Calculated properties

Compound & Case & Theory & Remark & Interaction energy (1 Å apart) [eV] & Interaction energy (1.1 Å apart) [eV] & Interaction energy (1.2 Å apart) [eV] & Interaction energy (1.3 Å apart) [eV] & Interaction energy (1.4 Å apart) [eV] & Interaction energy (1.5 Å apart) [eV] \\
\hline
an isolated pair of neutral Mg and Pb atoms & lowest electronic state found, relative to the separate atoms & scalar-relativistic LDA & not checked against measurements; lacks spin-orbit coupling, which matters here & 127.4 & 82.35 & 54.28 & 36.32 & 24.63 & 16.79 \\